DFT results

single H substituting for one O in amorphous In–Ga oxide of composition In:Ga = 1:5, charge state -1, H bonded to two Ga atoms (1.58 and 2.19 Å), closest O 2.62 Å away from H / r2SCAN meta-GGA (remark: a learned potential made the glass; this method's wavenumbers just missed their lab check) / wavenumber of the stiffest harmonic H mode: 1771 cm⁻¹ / QTAIM charge of H: -0.45 e